{"formula": "RuOF(ads) → RuF(ads) + O(ads) on Ru(0001) at an O precoverage of 3.9 nm⁻²", "case": "surface cell area 1.02 nm²", "xc": "r2SCAN+rVV10//rev-vdW-DF2", "remark": "this method puts whole depositions too far uphill", "energy change of the surface reaction, each species adsorbed on its own [eV]": -0.26}
{"formula": "a-SiO2 (4.1 OH/nm²)", "case": "reaction Ru(C6H6)(chd) → Ru(C6H6)* + chd (with further changes of bonds; Ru(C6H6)(chd) = (benzene)(1,3-cyclohexadiene)ruthenium), 1.45 nm² supercell", "xc": "rev-vdW-DF2//r2SCAN+rVV10", "remark": "not checked against measurements; one patch of a glass that a learned potential made; the slab has a lower form", "reaction energy from the separated reactants to the separated products, with the surface annealed [eV]": 1.14}